Computed values

Compound	Space group	Case	experimental value	Functional	Result
Mg2MoO5	Cmcm	at 15 GPa	-	DFT (r2SCAN)	optical absorption threshold at 10 per micron 3.301 eV; reflectance at 589 nm 17.57 %; real refractive index (589 nm) 2.444; k at 589 nm 0.000; real refractive index (193 nm) 1.255; k at 193 nm 0.896
K2PdBr3Cl	Amm2	-	-	hybrid DFT (HSE06)	optical absorption threshold at 10 per micron 3.761 eV; reflectance at 589 nm 8.316 %; real refractive index (589 nm) 1.810; k at 589 nm 0.000; real refractive index (193 nm) 1.682; k at 193 nm 0.259
CdHg3MgSe5	Imm2	at 4.5 GPa	-	r2SCAN+D4	optical absorption threshold at 10 per micron 2.165 eV; reflectance at 589 nm 26.03 %; real refractive index (589 nm) 3.015; k at 193 nm 1.636
Li7TaO6	R3	+2.25% [0001]/[11-20] shear strain	-	hybrid DFT (HSE06)	optical absorption threshold at 10 per micron 6.434 eV; reflectance at 589 nm 7.823 %; real refractive index (589 nm) 1.777; k at 589 nm 0.000; real refractive index (193 nm) 2.592; k at 193 nm 0.125
CaZnCdTeO6	R3	-	-	DFT-PBEsol	optical absorption threshold at 10 per micron 3.310 eV; reflectance at 589 nm 14.81 %; real refractive index (589 nm) 2.251; k at 589 nm 0.012; real refractive index (193 nm) 2.273; k at 193 nm 0.425
wurtzite-derived Mg2PN3	-	+0.75% axial strain in the [001] direction	-	hybrid DFT (HSE06)	optical absorption threshold at 10 per micron 6.440 eV; reflectance at 589 nm 10.22 %; real refractive index (589 nm) 1.940; k at 589 nm 0.000; real refractive index (193 nm) 2.515; k at 193 nm 0.144
RbLiGeF6	P312	+1% biaxial strain in the (11-20) plane	-	hybrid DFT (HSE06)	optical absorption threshold at 10 per micron 9.483 eV; reflectance at 589 nm 2.054 %; real refractive index (589 nm) 1.335; k at 589 nm 0.000; real refractive index (193 nm) 1.387; k at 193 nm 0.000
CaNbVO6	Cm	+3% [010]/[100] shear strain	-	hybrid DFT (HSE06)	optical absorption threshold at 10 per micron 4.191 eV; reflectance at 589 nm 13.73 %; real refractive index (589 nm) 2.177; k at 589 nm 0.000; real refractive index (193 nm) 2.623; k at 193 nm 0.784
CaAg2S2	P-3m1	-	-	GW (G₀W₀@HSE06)	optical absorption threshold at 10 per micron 3.611 eV; reflectance at 589 nm 20.83 %; real refractive index (589 nm) 2.679; k at 589 nm 0.028; real refractive index (193 nm) 2.630; k at 193 nm 1.534
H4MnO2F2	C2/m	-	-	r2SCAN+rVV10	optical absorption threshold at 10 per micron 7.020 eV; reflectance at 589 nm 4.264 %; real refractive index (589 nm) 1.520; k at 589 nm 0.000; real refractive index (193 nm) 1.698; k at 193 nm 0.080
CuAu-ordered CuInS2	-	-1% axial strain in the [110] direction	unstrained CuInS2 (chalcopyrite, I-42d): refractive index 2.6	DFT (r2SCAN)	optical absorption threshold at 10 per micron 1.942 eV; reflectance at 589 nm 26.21 %; real refractive index (589 nm) 2.937; k at 589 nm 0.648; real refractive index (193 nm) 2.148; k at 193 nm 2.022
CaSiF6	R-3	+1% axial strain in the [0001] direction	-	DFT-PBEsol	optical absorption threshold at 10 per micron 8.833 eV; reflectance at 589 nm 2.765 %; real refractive index (589 nm) 1.399; k at 589 nm 0.000; real refractive index (193 nm) 1.486; k at 193 nm 0.000